{"formula": "atomic O adsorbed on bare amorphous InGaZnO4", "case": "coverage 0.86 per nm²", "xc": "ωB97M-V//r2SCAN+rVV10", "remark": "not checked against measurements; one small patch, and a learned potential made the glass; a bond of the surface opens", "E_slab+ads − E_slab − E_ads,free [eV]": -2.33, "adsorption energy per half O2 molecule consumed, free O2 as reference [eV]": 0.35}
{"formula": "H2 adsorbed on bare bixbyite In2O3(111)", "case": "coverage 0.56 per nm², intact", "xc": "RPBE-D3//r2SCAN+rVV10", "E_slab+ads − E_slab − E_ads,free [eV]": -0.12}
{"formula": "Al(CH3)3 on Al/Sc-terminated Al3Sc(111) with 8.6 preadsorbed Cl atoms/nm²", "case": "lateral cell area: 1.16 nm²", "xc": "optB88-vdW//rev-vdW-DF2", "remark": "the same calculation in rev-vdW-DF2 missed its lab check on clean surfaces", "chemisorption or physisorption energy (negative if bound) [eV]": -0.68}
{"formula": "H2S adsorbed on fluorinated bixbyite Y2O3(111), with 9.3 F per nm²", "case": "coverage 0.52 per nm², intact", "xc": "HSE06-D3//r2SCAN+rVV10", "remark": "not checked against measurements; one of several forms of this termination; at best metastable, as a reacted form is lower in r2SCAN+rVV10", "E_slab+ads − E_slab − E_ads,free [eV]": -0.56}